| Formula | Symmetry | Case | Functional | Remark | Result |
|---|---|---|---|---|---|
| AgCuF₈Sr₂ | Fmmm | - | DFT-PBEsol | doubtful: two programs disagree under PBEsol | largest spin moment on one atom 0.708 μB; energy of mixing from SrAgF4 and SrCuF4 in the I4/mcm structure -2.837 meV/atom |
| BrClCs₄H₂ | P2/m | at 6 GPa | BLYP | - | theoretical smallest direct gap 3.004 eV |
| CsKAuP | P21/m | at 1 GPa | DFT-r2SCAN | - | lattice constant a 6.167 Å; lattice constant b 6.253 Å; lattice constant c 6.657 Å; density 5.454 g/cm³; mean distance to the nearest neighbour 2.916 Å; shortest distance from Au to its first shell of neighbours 2.401 Å |
| CuO₂Sr | Cmcm | at 2.5 GPa | PBEsol+DMFT | - | largest lasting moment of a d shell in the paramagnet 0.791 μB; largest instantaneous moment of a d shell 0.920 μB |